Calculated properties

## Sr₂Ce₂O₅ (space group Cmcm, #63)
r2SCAN results
remark: the magnetic order is undecided
site magnetic moment (max.): 0.91 μ_B
saturation magnetisation μ_0M_s: 0.15 T
min(E_non-FM) − E_FM: 0.0 meV per magnetic atom

## Gd₂Mg₃Si₃O₁₂ (space group I4₁/acd, #142)
r2SCAN results
remark: the magnetic order is undecided
site magnetic moment (max.): 6.87 μ_B
saturation magnetisation μ_0M_s: 0.00 T
min(E_non-FM) − E_FM: 0.0 meV per magnetic atom

## Y7Cr8O24 (space group Cm)
r2SCAN results
remark: the magnetic order is undecided
site magnetic moment (max.): 2.32 μ_B
saturation magnetisation μ_0M_s: 0.25 T
min(E_non-FM) − E_FM: -9 meV per magnetic atom

## Sr₆MgFe₂WO₁₄ (space group P4/n, #85)
r²SCAN+U results
remark: the magnetic order is undecided
site magnetic moment (max.): 3.49 μ_B
saturation magnetisation μ_0M_s: 0.30 T
absolute spin polarisation at the Fermi level: 100 %
min(E_non-FM) − E_FM: 0.0 meV per magnetic atom

## Bi₃MnGe₂O₁₁ (space group Pnnn, #48)
r2SCAN results
site magnetic moment (max.): 2.38 μ_B
saturation magnetisation μ_0M_s: 0.00 T
min(E_non-FM) − E_FM: -7 meV per magnetic atom

## SrFe7Sc15InS32 (space group Cm)
r2SCAN results
site magnetic moment (max.): 3.37 μ_B
saturation magnetisation μ_0M_s: 0.04 T
min(E_non-FM) − E_FM: -10 meV per magnetic atom

## Mg₄MnRh₆P₆ (space group Im3̄m, #229)
r2SCAN results
site magnetic moment (max.): 3.96 μ_B
saturation magnetisation μ_0M_s: 0.00 T
absolute spin polarisation at the Fermi level: 0.00 %
min(E_non-FM) − E_FM: -5.2 meV per magnetic atom

## Cs₂AuH₂ (space group I4/mmm, #139)
r²SCAN+rVV10 results
remark: the magnetic order is undecided
site magnetic moment (max.): 0.02 μ_B
saturation magnetisation μ_0M_s: 0.03 T
absolute spin polarisation at the Fermi level: 29 %

## ScCoGa (space group Pnma)
r2SCAN results
site magnetic moment (max.): 0.92 μ_B
saturation magnetisation μ_0M_s: 0.00 T
absolute spin polarisation at the Fermi level: 0.00 %
min(E_non-FM) − E_FM: -16 meV per magnetic atom

## NaTa₃N₄ (space group P6₃/mmc, #194)
r²SCAN+rVV10 results
remark: the magnetic order is undecided
site magnetic moment (max.): 0.13 μ_B
saturation magnetisation μ_0M_s: 0.00 T
absolute spin polarisation at the Fermi level: 0.00 %
min(E_non-FM) − E_FM: -1.1 meV per magnetic atom

## Ni₂ZrSi (space group P6₃/mmc, #194)
r2SCAN results
remark: the magnetic order is undecided
site magnetic moment (max.): 0.11 μ_B
saturation magnetisation μ_0M_s: 0.05 T
absolute spin polarisation at the Fermi level: 38 %
min(E_non-FM) − E_FM: 1.4 meV per magnetic atom

## Eu₄MgC₃P₂ (space group Pnma, #62)
r2SCAN results
site magnetic moment (max.): 6.71 μ_B
saturation magnetisation μ_0M_s: 1.66 T
absolute spin polarisation at the Fermi level: 100 %
min(E_non-FM) − E_FM: 14 meV per magnetic atom

## Mo₃Co₂Si₃ (space group Pm, #6)
r2SCAN results
remark: the magnetic order is undecided
site magnetic moment (max.): 0.97 μ_B
saturation magnetisation μ_0M_s: 0.00 T
absolute spin polarisation at the Fermi level: 0.00 %
min(E_non-FM) − E_FM: -2 meV per magnetic atom

## ScNiPd₄Pt₈ (space group P1̄, #2)
r2SCAN results
site magnetic moment (max.): 1.21 μ_B
saturation magnetisation μ_0M_s: 0.16 T
absolute spin polarisation at the Fermi level: 16 %
min(E_non-FM) − E_FM: 22 meV per magnetic atom

## V₄O₉ (space group C2/c, #15)
r²SCAN+U results
site magnetic moment (max.): 1.40 μ_B
saturation magnetisation μ_0M_s: 0.12 T
min(E_non-FM) − E_FM: 3 meV per magnetic atom

## Sr₇EuAg₈(AsO₄)₈ (space group Cm, #8)
r2SCAN results
remark: the magnetic order is undecided
site magnetic moment (max.): 6.51 μ_B
saturation magnetisation μ_0M_s: 0.09 T
min(E_non-FM) − E_FM: 0.0 meV per magnetic atom

## Ba₇LaCu₄(CO₄)(AsO₄)₇ (space group Pm, #6)
r²SCAN+U results
site magnetic moment (max.): 0.71 μ_B
saturation magnetisation μ_0M_s: 0.00 T
min(E_non-FM) − E_FM: -10 meV per magnetic atom

## HgNi₁₅TiSi₇O₃₂ (space group Cm, #8)
r²SCAN+U results
site magnetic moment (max.): 1.71 μ_B
saturation magnetisation μ_0M_s: 0.00 T
min(E_non-FM) − E_FM: -3 meV per magnetic atom

## PbFe6(SO4)4(OH)12 (space group R-3m)
r²SCAN+U+rVV10 results
remark: the magnetic order is undecided
site magnetic moment (max.): 4.01 μ_B
saturation magnetisation μ_0M_s: 0.00 T
min(E_non-FM) − E_FM: -78 meV per magnetic atom

## Ca₁₃Pb₂Ti₁₅Tc₂O₄₈ (space group P1, #1)
r2SCAN results
site magnetic moment (max.): 2.18 μ_B
saturation magnetisation μ_0M_s: 0.08 T

## VMoC₂ (space group P6₃/mmc, #194)
r2SCAN results
site magnetic moment (max.): 0.77 μ_B
saturation magnetisation μ_0M_s: 0.30 T
absolute spin polarisation at the Fermi level: 90 %
min(E_non-FM) − E_FM: 33 meV per magnetic atom

## TiB3O6 (space group C2/c)
r2SCAN results
site magnetic moment (max.): 0.74 μ_B
saturation magnetisation μ_0M_s: 0.00 T
min(E_non-FM) − E_FM: -1 meV per magnetic atom

## FeNi₇N (space group Pmma, #51)
r2SCAN results
remark: the magnetic order is undecided
site magnetic moment (max.): 3.15 μ_B
min(E_non-FM) − E_FM: -1 meV per magnetic atom

## LiZn₇Mo₈O₃₂ (space group C2, #5)
r2SCAN results
remark: the magnetic order is undecided
site magnetic moment (max.): 0.06 μ_B
saturation magnetisation μ_0M_s: 0.02 T
absolute spin polarisation at the Fermi level: 53 %
min(E_non-FM) − E_FM: 1 meV per magnetic atom